DFT results

When wurtzite GaN with Sr on 8.33% of the cation sites and Zr on 8.33% of the cation sites (stress-free, one quasi-random Ga40Sr4Zr4N48 cell, single domain) is calculated with r2SCAN (remark: not checked against measurements), the piezoelectric constant e33 is 0.86 C/m², the piezoelectric constant e31 is -0.40 C/m², the piezoelectric constant e15 is -0.31 C/m² and the piezoelectric constant e31,f of a clamped film is -0.70 C/m².
When La,V-codoped polar orthorhombic ZrO2 (Pca2₁) with 9.38% La and 9.38% V on the cation sites (at zero stress, single quasirandom Zr26La3V3O64 supercell without domain walls, tensor axes: 1 long axis, 3 along P (P = 0 in fluorite)) is calculated with r2SCAN (remark: not checked against measurements; the polar phase is strongly distorted), the piezoelectric constant e33 is -1.89 C/m², the piezoelectric constant e31 is -3.53 C/m², the piezoelectric constant e32 is -2.58 C/m², the piezoelectric constant e15 is -0.36 C/m² and the piezoelectric constant e24 is 0.99 C/m².